First-principles data

## cubic InP [F4̄3m], copper on the indium site at the undissociated screw dislocation, Burgers vector 1/2⟨110⟩, line along ⟨110⟩, core structure: glide set, reconstructed with a double period, one defect per 16.7 Å of line
r2SCAN meta-GGA results
distance from Cu to its nearest atom (at the core, charge 0): 2.22 Å
Löwdin charge of Cu (at the core, charge 0): 0.69 e
distance of its best site from the core's centre (charge 0): 1.9 Å
excess Voronoi volume of its best site in the clean core (charge 0): 10.8 %